DFT results

| Formula | Space group | System | Theory | Energy relative to the unstrained cell [meV/atom] | Mean in-plane stress, positive in tension [GPa] |
|---|---|---|---|---|---|
| ordered Ge₀.₂₅Si₀.₇₅ | No. 8 | (001) in-plane biaxial strain of -2% | PET-OMAD-S (machine-learned potential) | 9.717 | -3.841 |
| CoWP | No. 62 | +2.4% biaxial strain parallel to (001), zero out-of-plane strain | PET-OMat-S (machine-learned potential) | 23.05 | 11.92 |